DFT results

Compound & Symmetry & System & Functional & Remark & Highest Γ-point phonon frequency [cm^-1] \\
\hline
ThPt2Si2 & P4/nmm & -3% biaxial strain in the (001) plane, other dimensions held & PBEsol & without LO-TO splitting & 428 \\
AgInSn & Cm & - & PET-OMat-S (machine-learned potential) & without LO-TO splitting & 133 \\
Cu3Au-type AuAg$_{3}$ & - & in the unit cell of MgAg$_{3}$ & CHGNet 0.3.0 (machine-learned potential) & without LO-TO splitting & 111 \\
Cs$_{2}$S & Fm$\bar{3}$m & - & PBE & without LO-TO splitting & 119 \\
Zn$_{2}$PbBi & Pm & - & PBEsol & without LO-TO splitting & 183 \\
GaAlWO$_{6}$ & P$\bar{4}$2$_{1}$m & - & PBE & without LO-TO splitting & 845 \\
BSb & - & atomically thin sheet, both in-plane lattice constants changed by +2% & LDA & without LO-TO splitting & 676 \\
In2Ge2O7 & Fd-3m & at 6 GPa & PBEsol & without LO-TO splitting & 812 \\